At the r²SCAN with HSE06 band edges level, the O_N defect in NbMg2LaN4 (Pmn2_1) (site 4b at 0.22 0.66 0.61, in the growth that favours it most) (remark: further charges may be stable) shows a formation energy with the Fermi level at midgap of 0.31 eV.

According to r²SCAN with HSE06 band edges, the Vac_Pb defect in laurionite-type PbOHI has a double acceptor level (−/2−) above Ev of 0.83 eV and a double acceptor level (−/2−) below Ec of 2.85 eV.